Simulation summary

r2SCAN+rVV10//rev-vdW-DF2 predicts that the decomposition of surface-bound BOH to surface-bound OH and boron adatom on Mo(110) (remark: the same calculation in rev-vdW-DF2 missed its lab check) has an activation barrier from the adsorbed reactant of 1.34 eV.
rev-vdW-DF2 predicts that the reaction Al(hfac)* → Al* + hfac* on Ru(0001) (hfac: hexafluoroacetylacetonate) (remark: this method missed its lab check) has an activation barrier from the adsorbed reactant of 1.39 eV.
r2SCAN+rVV10//rev-vdW-DF2 gives the reaction CH3CH2CH2* → CH3CHCH2* + H* on Ni/Si-terminated NiSi(111) (remark: the same calculation in rev-vdW-DF2 missed its lab check; the barrier may be too low, as DFT didn't follow the whole path) an activation barrier from the adsorbed reactant of 1.47 eV.
RPBE//rev-vdW-DF2 predicts that the reaction CH2NH* → CH2N* + H* on Si-terminated Mo3Si(110) has an activation barrier from the adsorbed reactant of 1.45 eV and an energy of the transition state relative to the gas-phase reactant of 0.52 eV.
optB88-vdW//rev-vdW-DF2 gives the reaction Ni(CH2CHCH2)(Cp)* → Ni(cyclo[CCHCHCHCH])(CH2CHCH2)* + H* on Si-terminated NiSi2(111) precovered with 5.2 I per nm² (simulation cell of 1.15 nm² in the surface plane) (remark: the same calculation in rev-vdW-DF2 missed its lab check on clean surfaces' barriers; the surface itself rearranges; DFT didn't follow the whole path) an activation barrier from the adsorbed reactant of 2.25 eV and an energy of the transition state relative to the gas-phase reactant of 1.06 eV.
rev-vdW-DF2 gives the reaction Mo(N(CH3)2)3* → Mo(N(CH3)2)2* + N(CH3)2* on Mo/N-terminated β-Mo2N(001) (remark: this method missed its lab check; the program warned about an electronic state) an activation barrier from the adsorbed reactant of 0.88 eV.
RPBE//rev-vdW-DF2 gives the decomposition of surface-bound CH2NH to surface-bound CHNH and hydrogen adatom on Ir(111) (remark: the saddle has no imaginary mode on a rigid slab) an activation barrier from the adsorbed reactant of 0.71 eV and an energy of the transition state relative to the gas-phase reactant of -0.29 eV.
RPBE//rev-vdW-DF2 gives the dissociation of adsorbed OH into adsorbed H and O on Rh(111) an activation barrier from the adsorbed reactant of 0.97 eV.
RPBE//rev-vdW-DF2 predicts that BH2OCH(CH2N(CH3)2)(CH3)* → dmap* + BH2* on Cu(111) (dmap: 1-dimethylamino-2-propoxide) (remark: the reactant is unbound in this method, so this means little) has an activation barrier from the adsorbed reactant of 1.34 eV.
optB88-vdW//rev-vdW-DF2 gives the dissociation of adsorbed CH2NH into adsorbed CHNH and H on the Al/Ni-terminated NiAl(110) surface (remark: the same calculation in rev-vdW-DF2 missed its lab check) an activation barrier from the adsorbed reactant of 0.60 eV and an energy of the transition state relative to the gas-phase reactant of -0.62 eV.
optB88-vdW//rev-vdW-DF2 gives the dissociation of adsorbed CH3NC(CH3)NCH2 into adsorbed CH3NC(CH3)NCH and H on the Al/Rh-terminated RhAl(110) surface (remark: the same calculation in rev-vdW-DF2 missed its lab check) an activation barrier from the adsorbed reactant of 0.83 eV and an energy of the transition state relative to the gas-phase reactant of -1.78 eV.
r2SCAN+rVV10//rev-vdW-DF2 predicts that C2H6* → 2 CH3* on the Si-terminated (112) surface of tetragonal MoSi2 (remark: the same calculation in rev-vdW-DF2 missed its lab check) has an activation barrier from the adsorbed reactant of 2.07 eV and an energy of the transition state relative to the gas-phase reactant of 1.83 eV.
optB88-vdW//rev-vdW-DF2 predicts that CH2NC* → CH2* + CN* on Si-terminated RhSi(011) (MnP-type, b < a < c) (remark: the same calculation in rev-vdW-DF2 missed its lab check) has an activation barrier from the adsorbed reactant of 1.30 eV.
rev-vdW-DF2 predicts that the dissociation of adsorbed CH2CH into adsorbed C2H2 and H on the Al/Ir-terminated IrAl(110) surface (remark: this method missed its lab check) has an activation barrier from the adsorbed reactant of 0.52 eV.
RPBE//rev-vdW-DF2 predicts that ScCl3* dissociation to ScCl2* and Cl* on the Al/Sc-terminated Al3Sc(111) surface at a preadsorbed Al coverage of 16.4 nm⁻² (simulation cell of 1.16 nm² in the surface plane) (remark: the surface itself rearranges; the barrier may be too high, as the path starts above the reactants' lowest state; the layer rearranges into a lower form than its reference) has an activation barrier from the adsorbed reactant of 0.92 eV.
RPBE//rev-vdW-DF2 gives the reaction (Cp)* → CHCHCHCHCH* on Ni(111) an activation barrier from the adsorbed reactant of 1.02 eV.